r2SCAN+rVV10 predicts that amorphous Lu/Sr-doped HfO$_{2}$ (9 cation % Lu and 6 cation % Sr) (remark: a learned potential made the glass) has a Born effective charge averaged over Hf atoms of 4.93 e, a Born effective charge averaged over Lu atoms of 3.78 e, a Born effective charge averaged over O atoms of -2.47 e and a Born effective charge averaged over Sr atoms of 2.66 e.
r2SCAN+rVV10 predicts that a-Ta-La-Si-Ti-O (cation ratio Ta:La:Si:Ti = 53:21:18:8) (remark: a learned potential made the glass) has a Born effective charge averaged over La atoms of 4.36 e, a Born effective charge averaged over O atoms of -2.31 e, a Born effective charge averaged over Si atoms of 3.72 e, a Born effective charge averaged over Ta atoms of 5.76 e and a Born effective charge averaged over Ti atoms of 4.46 e.
r2SCAN+rVV10 gives a-IGO (Ga:In = 95:5) (remark: a learned potential made the glass) a Born effective charge averaged over Ga atoms of 2.96 e, a Born effective charge averaged over In atoms of 3.24 e and a Born effective charge averaged over O atoms of -1.98 e.
r2SCAN+rVV10 predicts that amorphous Zn50Ga27Si17Ge6 oxide (remark: a learned potential made the glass) has a Born effective charge averaged over Ga atoms of 2.90 e, a Born effective charge averaged over Ge atoms of 3.33 e, a Born effective charge averaged over O atoms of -1.90 e, a Born effective charge averaged over Si atoms of 3.18 e and a Born effective charge averaged over Zn atoms of 2.11 e.
r2SCAN+rVV10 predicts that a-Si-Mg-Y-O (cation ratio Si:Mg:Y = 73:15:12) (remark: a learned potential made the glass) has a Born effective charge averaged over Mg atoms of 2.03 e, a Born effective charge averaged over O atoms of -1.71 e, a Born effective charge averaged over Si atoms of 3.22 e and a Born effective charge averaged over Y atoms of 3.50 e.
r2SCAN+rVV10 gives a-Sn-In-Si-Hf-O (cation ratio Sn:In:Si:Hf = 37:31:23:9) (remark: a learned potential made the glass) a Born effective charge averaged over Hf atoms of 4.73 e, a Born effective charge averaged over In atoms of 3.33 e, a Born effective charge averaged over O atoms of -2.01 e, a Born effective charge averaged over Si atoms of 3.40 e and a Born effective charge averaged over Sn atoms of 4.00 e.
r2SCAN+rVV10 predicts that a-(Zr$_{0.81}$Ti$_{0.19}$)O$_{2}$ (remark: a learned potential made the glass) has a Born effective charge averaged over O atoms of -2.61 e, a Born effective charge averaged over Ti atoms of 4.95 e and a Born effective charge averaged over Zr atoms of 5.27 e.
r2SCAN+rVV10 gives amorphous Zn48Sn35Ga17 oxide (remark: a learned potential made the glass) a Born effective charge averaged over Ga atoms of 2.94 e, a Born effective charge averaged over O atoms of -2.04 e, a Born effective charge averaged over Sn atoms of 3.94 e and a Born effective charge averaged over Zn atoms of 2.17 e.